According to hybrid DFT (HSE06), Fe8Ni3Ba2Sb2O22 [#12] has a calculated energy gap of 1.49 eV. At the r²SCAN+U level, TlNiB2O6 [#148] shows a calculated energy gap of 0.32 eV. According to hybrid DFT (HSE06), PaHCl2 [R3m] has a calculated energy gap of 0.18 eV. At the r²SCAN+rVV10 level, C14H14N6O [#9] shows a calculated energy gap of 4.86 eV. According to hybrid DFT (HSE06), CoMn5P6O24 [#1] has a calculated energy gap of 2.03 eV. According to hybrid DFT (HSE06), BiIn3Pd12 [#123] has a calculated energy gap of 0.00 eV. According to hybrid DFT (HSE06), C10H7N3O [#2] has a calculated energy gap of 3.22 eV. At the hybrid DFT (HSE06) level, CaNi2(VO)2(PO4)4 [Pmc21] shows a calculated energy gap of 2.32 eV. At the hybrid DFT (HSE06) level, ScPb4Sb3O13 [#160] shows a calculated energy gap of 2.44 eV. According to hybrid DFT (HSE06), Co3Cs2S4 [#72] has a calculated energy gap of 2.61 eV. At the DFT (r2SCAN) level, Au6Sr12N [#148] shows a calculated energy gap of 0.00 eV. According to hybrid DFT (HSE06), ZrPaSe4 [#12] has a calculated energy gap of 0.79 eV.